Computed values

Compound, Symmetry, System, measured, Method, Remark, Surface formation energy [J/m2]
(10-11) titanium surface, "P6/mmm, #191", 15.9 Å slab, "Ti (phase not stated): mean surface energy = 1.69 J/m² (solid-vapor, at the melting point)", spline MEAM (force field), -, 1.60
(010) Pt5AgZn6 surface, "Cmmm, #65", 18.0 Å slab, -, PBEsol, -, 1.79
(100) CuBiO3 surface, "Pnma, #62", 13.2 Å slab, -, PBEsol, -, 0.35
(110) In2AsBi surface, "I-42d, #122", 6.9 Å slab, -, SevenNet-l3i5 (machine-learned potential), -, 0.30
Zn6S5Se, P31m, "(10-10) surface, 5.7 Å film", -, r2SCAN+SOC, doubtful: it includes the strain energy of another functional's geometry, 0.52
(101) Sr2Ag surface, "I4/mcm, #140", 13.2 Å slab, -, r2SCAN+SOC, doubtful: it includes the strain energy of another functional's geometry, 0.45
(10-10) Fe7Co2 surface, "P-3m1, #164", 3.4 Å slab, -, PBEsol, -, 2.94
(110) TaAuAg surface, "P4/nmm, #129", 6.0 Å slab, -, r2SCAN+SOC, doubtful: it includes the strain energy of another functional's geometry, 1.77
(11-20) Co4NiCu surface, "P3m1, #156", 7.4 Å slab, -, vdW-DF, doubtful: it includes the strain energy of another functional's geometry, 2.38
(10-10) Ca2Pd3Sb surface, "P6_3/mmc, #194", 14.5 Å slab, -, HSE06, doubtful: it includes the strain energy of another functional's geometry, 0.92
(100) Hf3CSb surface, "Cmcm, #63", 7.0 Å slab, -, HSE06, doubtful: it includes the strain energy of another functional's geometry, 2.20
(11-20) BaPdAgZn surface, "R3m, #160", 6.7 Å slab, -, OFR2, doubtful: it includes the strain energy of another functional's geometry, 0.78
Ti3Cr2N5, Immm, "(001) surface, 7.3 Å film", -, PBEsol, -, 2.80
(010) ordered Mg0.5Cd0.5Se surface, "Cm, #8", 10.6 Å slab, -, LDA, doubtful: it includes the strain energy of another functional's geometry, 0.55
(110) Au5Cu4Ge surface, "P4/mmm, #123", 4.4 Å slab, -, r2SCAN, -, 1.01
(10-11) TiMo2 surface, "P-3m1, #164", 8.9 Å slab, -, r2SCAN, -, 2.77
(010) Ti5V3C2N2 surface, "Cm, #8", 10.2 Å slab, -, r2SCAN, -, 2.44
Ti3Au4Al, I4/mmm, "(100) surface, 6.6 Å film", -, r2SCAN, doubtful: it includes the strain energy of another functional's geometry, 1.44
(11-20) V4AuC2S surface, "P-6m2, #187", 4.5 Å slab, -, r2SCAN, -, 2.15
CdPbO3, R-3, "(10-11) surface, 9.3 Å film", -, MACE-MPA-0 (machine-learned potential), -, 0.90
InAl2P3, Cc, "(010) surface, 5.9 Å film", -, MACE-MPA-0+D3(BJ) (machine-learned potential), -, 0.96
(100) silver gallate surface, "Pna2_1, #33", 13.6 Å slab, -, r2SCAN, -, 0.99
(100) Au3Ge2 surface, "P-1, #2", 9.8 Å slab, -, r2SCAN, doubtful: it includes the strain energy of another functional's geometry, 0.66
(11-20) Mg2Cd3SeTe4 surface, "R3m, #160", 9.0 Å slab, -, r2SCAN, -, 0.31